Calculated properties

compound, symmetry, case, theory, remark, result
InAg2BSe4, I-4, at T = 300 K, DFT (r2SCAN), -, lattice thermal conductivity within one 100 nm grain (a) 0.53 W/(m K); lattice thermal conductivity within one 100 nm grain (b) 0.53 W/(m K); lattice thermal conductivity within one 100 nm grain (c) 0.42 W/(m K)
nickel palladium fluoride Ni2PdF6, P-31m, -, r²SCAN+U, -, vibrational free energy (50 K) 51 meV/atom; vibrational free energy (100 K) 50 meV/atom; vibrational free energy (200 K) 39 meV/atom; vibrational free energy (298 K) 19 meV/atom; vibrational free energy (600 K) -80 meV/atom; vibrational free energy (1000 K) -269 meV/atom
barium tin oxide BaSn2O3, Imma, electrons, r²SCAN with spin–orbit coupling, "The undoped crystal's own electrons and holes change the coefficient by 10 μV/K or more up to 10¹⁸ per cm³ at 900 K, and the second set's often at heavier doping and lower temperature too. Those values hang on the gap, and on giving electrons and holes the same relaxation time. r2SCAN usually makes a gap too narrow. HSE06 gives these bands a gap of 1.28 eV", Seebeck coefficient at 300 K (doping 1e+18 per cm³) -456 μV/K; Seebeck coefficient at 300 K (doping 1e+19 per cm³) -262 μV/K; Seebeck coefficient at 300 K (doping 1e+20 per cm³) -98 μV/K; Seebeck coefficient at 300 K (doping 1e+21 per cm³) -24 μV/K
Tl6TeO12, R-3, electrons, r²SCAN with spin–orbit coupling, "The undoped crystal's own electrons and holes change the coefficient by 10 μV/K or more up to 10¹⁸ per cm³ at 300 K, up to 10¹⁹ at 600 K and up to 10¹⁹ at 900 K, and the second set's often at heavier doping and lower temperature too. Those values hang on the gap, and on giving electrons and holes the same relaxation time. r2SCAN usually makes a gap too narrow. HSE06 gives these bands a gap of 0.81 eV", Seebeck coefficient at 600 K (doping 1e+18 per cm³) -99 μV/K; Seebeck coefficient at 600 K (doping 1e+19 per cm³) -95 μV/K; Seebeck coefficient at 600 K (doping 1e+20 per cm³) -48 μV/K
delafossite RhAgO2, -, -, r²SCAN with spin–orbit coupling, "The undoped crystal's own electrons and holes change the coefficient by 10 μV/K or more up to 10¹⁸ per cm³ at 600 K and up to 10¹⁹ at 900 K, and the second set's often at heavier doping and lower temperature too. Those values, of which some even have their sign reversed, hang on the gap, and on giving electrons and holes the same relaxation time. r2SCAN usually makes a gap too narrow. HSE06 gives these bands a gap of 2.12 eV", undoped Seebeck coefficient (600 K) -492 μV/K; undoped Seebeck coefficient (900 K) -354 μV/K
calcium niobium oxide CaNb3O8, Cm, -, DFT (r2SCAN), without LO-TO splitting, highest zone-center phonon 916 cm-1
O3-type sodium chromium disulfide, -, -, DFT (r2SCAN), -, mean on site force constant (Na) 41 N/m; mean on site force constant (Cr) 183 N/m; mean on site force constant (S) 129 N/m
strontium bismuth fluoride Sr5Bi3F, I4/mcm, -, r²SCAN with spin–orbit coupling, "The undoped crystal's own electrons and holes change the coefficient by 10 μV/K or more up to 10¹⁸ per cm³ at 300 K, up to 10¹⁹ at 600 K and up to 10¹⁹ at 900 K, and the second set's often at heavier doping and lower temperature too. Those values hang on the gap, and on giving electrons and holes the same relaxation time. r2SCAN usually makes a gap too narrow. HSE06 gives these bands a gap of 0.01 eV", undoped carriers of each sign (300 K) 2.3e+17 per cm³; undoped carriers of each sign (600 K) 2.4e+18 per cm³; undoped carriers of each sign (900 K) 1e+19 per cm³
hexagonal bismuth phosphate, P3121, -, DFT (r2SCAN), -, static dielectric constant 20.8
Sb3O4Cl, P2/c, holes, r²SCAN with spin–orbit coupling, -, Seebeck coefficient at 600 K (doping 1e+18 per cm³) 762 μV/K; Seebeck coefficient at 600 K (doping 1e+19 per cm³) 563 μV/K; Seebeck coefficient at 600 K (doping 1e+20 per cm³) 365 μV/K; Seebeck coefficient at 600 K (doping 1e+21 per cm³) 168 μV/K
Ruddlesden-Popper cesium tetrachlorocadmate, -, -, hybrid DFT (HSE06), -, electronic permittivity 2.73; refractive index 1.65; birefringence 0.015; reflectance below the gap 0.060; electronic polarisability 20.1 Å³ per formula unit
thallium yttrium selenide TlYSe2, R-3m, -, r²SCAN and r²SCAN+rVV10, -, highest polar longitudinal frequency 232 cm-1
calcium cadmium phosphide CaCd2P2, P-3m1, -, DFT (r2SCAN), -, mean phonon frequency (Ca) 155 cm-1; mean phonon frequency (Cd) 97 cm-1; mean phonon frequency (P) 242 cm-1
MoCrLaCaO6, Pc, -, r²SCAN+U, -, nearest neighbours (Cr–O) 1.96 Å; nearest neighbours (Mo–O) 2.00 Å; nearest neighbours (Ca–O) 2.37 Å; nearest neighbours (La–O) 2.39 Å
Be2GeSiAs4, I-4, holes, HSE06 with spin–orbit coupling, -, highest power factor over relaxation time (300 K) 7.7 ×10¹⁰ W/(m K² s); highest power factor over relaxation time (600 K) 29 ×10¹⁰ W/(m K² s); highest power factor over relaxation time (900 K) 58 ×10¹⁰ W/(m K² s)
silver monofluorophosphate, C2/c, -, r²SCAN with spin–orbit coupling, "The undoped crystal's own electrons and holes change the coefficient by 10 μV/K or more up to 10¹⁸ per cm³ at 900 K, and the second set's often at heavier doping and lower temperature too. Those values hang on the gap, and on giving electrons and holes the same relaxation time. r2SCAN usually makes a gap too narrow. HSE06 gives these bands a gap of 2.65 eV; The holes are so heavy that they may hop rather than move in bands, which the calculation assumes", undoped carriers of each sign (900 K) 6.6e+16 per cm³